| formula | space group | method | calculated band gap with spin-orbit coupling [eV] |
|---|---|---|---|
| HgSnS | Cmcm | r²SCAN+rVV10 | 0.00 |
| YBi2Cu2O4Se2 | I4/mmm | r²SCAN+rVV10 | 0.00 |
| Cu<sub>2</sub>TiTe<sub>3</sub> | C2/m | r²SCAN | 0.00 |